Simulation summary

interstitial O2 in amorphous Ga-Zn-O (Ga:Zn = 1:5), average over sites adjacent to voids by DD-PBE0 + transition-state theory with r²SCAN prefactors (remark: a learned potential made the glass; not checked against measurements; it may sooner change its charge at most sites; a lower hop is often missed; one hop doesn't show how mobile it is) → log10(Γ/s⁻¹) for O2 site-to-site hopping via the lowest barrier, q = 0, T = 100 °C -10.9, log10(Γ/s⁻¹) for O2 site-to-site hopping via the lowest barrier, q = 0, T = 250 °C -4.1, log10(Γ/s⁻¹) for O2 site-to-site hopping via the lowest barrier, q = 0, T = 400 °C -0.4
interstitial hydrogen in amorphous indium hafnium oxide (In:Hf = 5:1), mean of the values at the individual sites by HSE06 + transition-state theory with r²SCAN prefactors (remark: a learned potential made the glass; not checked against measurements; in r2SCAN it would probably ionise first at some sites) → log10(k/s⁻¹) of the lowest-barrier metal-to-metal H hop at 100 °C, q = -1 1.5, log10(k/s⁻¹) of the lowest-barrier metal-to-metal H hop at 250 °C, q = -1 4.9, log10(k/s⁻¹) of the lowest-barrier metal-to-metal H hop at 400 °C, q = -1 6.8
an O vacancy in amorphous Ga-Sn oxide (Ga:Sn = 1:1), mean over sites by HSE06 (relaxed in HSE06) + transition-state theory with r²SCAN prefactors (remark: a learned potential made the glass; not checked against measurements) → base-10 logarithm of the transition-state-theory rate (per second) for the lowest-barrier vacancy hop, q = +2, 100 °C 2.9, base-10 logarithm of the transition-state-theory rate (per second) for the lowest-barrier vacancy hop, q = +2, 250 °C 5.7, base-10 logarithm of the transition-state-theory rate (per second) for the lowest-barrier vacancy hop, q = +2, 400 °C 7.3
V_O in a-InGaZnO4 (cooling rate 270 K/ps), mean of the values at the individual sites by HSE06 + transition-state theory with r²SCAN prefactors (remark: a learned potential made the glass; not checked against measurements; leaves out hops that are too fast for the theory, which lowers the mean) → base-10 logarithm of the transition-state-theory rate (per second) for the lowest-barrier vacancy hop, q = +2, 100 °C 3.8, base-10 logarithm of the transition-state-theory rate (per second) for the lowest-barrier vacancy hop, q = +2, 250 °C 6.4
Cl on O's site in amorphous In-Ga-Zn oxide (In:Ga:Zn = 4:2:3), mean over sites by DD-PBE0 + transition-state theory with r²SCAN prefactors (remark: a learned potential made the glass; not checked against measurements; a lower hop is often missed; one hop doesn't show how mobile it is) → log10 Γ for the lowest-barrier hop of Cl to another site, Γ in s⁻¹, q = +1, 100 °C -8.5, log10 Γ for the lowest-barrier hop of Cl to another site, Γ in s⁻¹, q = +1, 250 °C -2.5, log10 Γ for the lowest-barrier hop of Cl to another site, Γ in s⁻¹, q = +1, 400 °C 0.8
an O vacancy in amorphous In-Ga-Zn oxide (In:Ga:Zn = 1:2:1), mean over sites by HSE06 (relaxed in HSE06) + transition-state theory with r²SCAN prefactors (remark: a learned potential made the glass; not checked against measurements; leaves out hops that are too fast for the theory, which lowers the mean) → base-10 logarithm of the transition-state-theory rate (per second) for the lowest-barrier vacancy hop, q = +2, 250 °C 7.0, base-10 logarithm of the transition-state-theory rate (per second) for the lowest-barrier vacancy hop, q = +2, 400 °C 8.3
interstitial O2 in amorphous In-Ga-O (In:Ga = 1:5), average over sites adjacent to voids by HISS + transition-state theory with r²SCAN prefactors (remark: a learned potential made the glass; not checked against measurements; only 4 of 8 sites gave a value; it may sooner change its charge at most sites; a lower hop is often missed; one hop doesn't show how mobile it is) → log10(Γ/s⁻¹) for O2 site-to-site hopping via the lowest barrier, q = 0, T = 100 °C -16.4, log10(Γ/s⁻¹) for O2 site-to-site hopping via the lowest barrier, q = 0, T = 250 °C -8.1, log10(Γ/s⁻¹) for O2 site-to-site hopping via the lowest barrier, q = 0, T = 400 °C -3.5
one Cl atom replacing one O atom in amorphous Ga-Zn oxide (Ga:Zn atomic ratio 2:1), mean of the values at the individual sites by HSE06 (relaxed in HSE06) + transition-state theory with r²SCAN prefactors (remark: a learned potential made the glass; not checked against measurements; a lower hop is often missed; one hop doesn't show how mobile it is) → log10 Γ for the lowest-barrier hop of Cl to another site, Γ in s⁻¹, q = +1, 100 °C -10.2, log10 Γ for the lowest-barrier hop of Cl to another site, Γ in s⁻¹, q = +1, 250 °C -3.5, log10 Γ for the lowest-barrier hop of Cl to another site, Γ in s⁻¹, q = +1, 400 °C 0.2
interstitial H in amorphous In-Ta oxide (In:Ta = 5:1), mean over sites by HISS + transition-state theory with r²SCAN prefactors (remark: a learned potential made the glass; not checked against measurements; in r2SCAN it would probably ionise first at most sites) → log10(k/s⁻¹) of the lowest-barrier metal-to-metal H hop at 100 °C, q = -1 -1.2, log10(k/s⁻¹) of the lowest-barrier metal-to-metal H hop at 250 °C, q = -1 2.9, log10(k/s⁻¹) of the lowest-barrier metal-to-metal H hop at 400 °C, q = -1 5.3
fluorine substituting for oxygen in amorphous indium gallium zinc oxide (In:Ga:Zn = 3:1:1), mean of the values at the individual sites by HSE06 (relaxed in HSE06) + transition-state theory with r²SCAN prefactors (remark: a learned potential made the glass; not checked against measurements; a lower hop is often missed; one hop doesn't show how mobile it is) → log10 Γ for the lowest-barrier hop of F to another site, Γ in s⁻¹, q = +1, 100 °C -6.5, log10 Γ for the lowest-barrier hop of F to another site, Γ in s⁻¹, q = +1, 250 °C -1.0, log10 Γ for the lowest-barrier hop of F to another site, Γ in s⁻¹, q = +1, 400 °C 2.1
chlorine interstitial (Cl_i) in a-In-Ga-Zn-O with In:Ga:Zn = 4:1:1, mean of the values at the individual sites by HSE06 (relaxed in HSE06) + transition-state theory with r²SCAN prefactors (remark: a learned potential made the glass; not checked against measurements; a lower hop is often missed; one hop doesn't show how mobile it is) → log10 Γ for the lowest-barrier hop of Cl to another site, Γ in s⁻¹, q = -1, 100 °C -9.0, log10 Γ for the lowest-barrier hop of Cl to another site, Γ in s⁻¹, q = -1, 250 °C -2.5, log10 Γ for the lowest-barrier hop of Cl to another site, Γ in s⁻¹, q = -1, 400 °C 1.0
O-vacancy defect in a-In-Sn-Zn-O of metal composition In:Sn:Zn = 4:1:1 (atomic), mean of the values at the individual sites by HSE06 (relaxed in HSE06) + transition-state theory with r²SCAN prefactors (remark: a learned potential made the glass; not checked against measurements; leaves out hops that are too fast for the theory, which lowers the mean) → base-10 logarithm of the transition-state-theory rate (per second) for the lowest-barrier vacancy hop, q = +2, 100 °C 3.7, base-10 logarithm of the transition-state-theory rate (per second) for the lowest-barrier vacancy hop, q = +2, 250 °C 6.4, base-10 logarithm of the transition-state-theory rate (per second) for the lowest-barrier vacancy hop, q = +2, 400 °C 7.9
O vacancy occupied by two H in amorphous In-Zn oxide with In:Zn = 1:2, mean of the values at the individual sites by HSE06 + transition-state theory with r²SCAN prefactors (remark: a learned potential made the glass; not checked against measurements) → log10(k/s⁻¹) of the lowest-barrier metal-to-metal H hop at 100 °C, q = 0 4.3, log10(k/s⁻¹) of the lowest-barrier metal-to-metal H hop at 250 °C, q = 0 6.9, log10(k/s⁻¹) of the lowest-barrier metal-to-metal H hop at 400 °C, q = 0 8.3
O-vacancy defect in a-In-Mg-Zn-O of metal composition In:Mg:Zn = 3:1:2 (atomic), mean of the values at the individual sites by HSE06 + transition-state theory with r²SCAN prefactors (remark: a learned potential made the glass; not checked against measurements) → base-10 logarithm of the transition-state-theory rate (per second) for the lowest-barrier vacancy hop, q = +2, 100 °C 2.8, base-10 logarithm of the transition-state-theory rate (per second) for the lowest-barrier vacancy hop, q = +2, 250 °C 5.7, base-10 logarithm of the transition-state-theory rate (per second) for the lowest-barrier vacancy hop, q = +2, 400 °C 7.4
oxygen vacancy in amorphous Ga–Zn–O (Ga:Zn = 1:2), mean of the values at the individual sites by HISS + transition-state theory with r²SCAN prefactors (remark: a learned potential made the glass; not checked against measurements) → base-10 logarithm of the transition-state-theory rate (per second) for the lowest-barrier vacancy hop, q = +2, 100 °C 1.8, base-10 logarithm of the transition-state-theory rate (per second) for the lowest-barrier vacancy hop, q = +2, 250 °C 5.0
V_O filled by one H in amorphous In-La-O, In:La = 5:1, mean of the values at the individual sites by HISS + transition-state theory with r²SCAN prefactors (remark: a learned potential made the glass; not checked against measurements; in r2SCAN it would probably ionise first at some sites) → log10(k/s⁻¹) of the lowest-barrier metal-to-metal H hop at 100 °C, q = +1 -19.8, log10(k/s⁻¹) of the lowest-barrier metal-to-metal H hop at 250 °C, q = +1 -10.3, log10(k/s⁻¹) of the lowest-barrier metal-to-metal H hop at 400 °C, q = +1 -5.0
an O vacancy in amorphous In-Ga-Zn oxide (In:Ga:Zn = 1:3:6), mean over sites by HSE06 + transition-state theory with r²SCAN prefactors (remark: a learned potential made the glass; not checked against measurements) → base-10 logarithm of the transition-state-theory rate (per second) for the lowest-barrier vacancy hop, q = +2, 100 °C 2.9, base-10 logarithm of the transition-state-theory rate (per second) for the lowest-barrier vacancy hop, q = +2, 250 °C 5.8
fluorine substituting for oxygen in amorphous indium gallium zinc oxide (In:Ga:Zn = 1:1:4), mean of the values at the individual sites by r²SCAN + transition-state theory (remark: a learned potential made the glass; not checked against measurements; a lower hop is often missed; one hop doesn't show how mobile it is) → log10 Γ for the lowest-barrier hop of F to another site, Γ in s⁻¹, q = +1, 100 °C -5.6, log10 Γ for the lowest-barrier hop of F to another site, Γ in s⁻¹, q = +1, 250 °C -0.2, log10 Γ for the lowest-barrier hop of F to another site, Γ in s⁻¹, q = +1, 400 °C 2.9
oxygen vacancy in amorphous In–Sb–O (In:Sb = 5:1), mean of the values at the individual sites by HISS + transition-state theory with r²SCAN prefactors (remark: a learned potential made the glass; not checked against measurements) → base-10 logarithm of the transition-state-theory rate (per second) for the lowest-barrier vacancy hop, q = +2, 100 °C 4.6, base-10 logarithm of the transition-state-theory rate (per second) for the lowest-barrier vacancy hop, q = +2, 250 °C 7.0, base-10 logarithm of the transition-state-theory rate (per second) for the lowest-barrier vacancy hop, q = +2, 400 °C 8.3
interstitial chlorine in amorphous indium gallium oxide (In:Ga = 1:1), mean of the values at the individual sites by r²SCAN + transition-state theory (remark: a learned potential made the glass; not checked against measurements; a lower hop is often missed; one hop doesn't show how mobile it is) → log10 Γ for the lowest-barrier hop of Cl to another site, Γ in s⁻¹, q = -1, 100 °C -5.0, log10 Γ for the lowest-barrier hop of Cl to another site, Γ in s⁻¹, q = -1, 250 °C 0.2, log10 Γ for the lowest-barrier hop of Cl to another site, Γ in s⁻¹, q = -1, 400 °C 3.1
fluorine substituting for oxygen in amorphous indium gallium zinc oxide (In:Ga:Zn = 2:1:1), mean of the values at the individual sites by HSE06 + transition-state theory with r²SCAN prefactors (remark: a learned potential made the glass; not checked against measurements; a lower hop is often missed; one hop doesn't show how mobile it is) → log10 Γ for the lowest-barrier hop of F to another site, Γ in s⁻¹, q = +1, 100 °C -11.6, log10 Γ for the lowest-barrier hop of F to another site, Γ in s⁻¹, q = +1, 250 °C -4.4, log10 Γ for the lowest-barrier hop of F to another site, Γ in s⁻¹, q = +1, 400 °C -0.4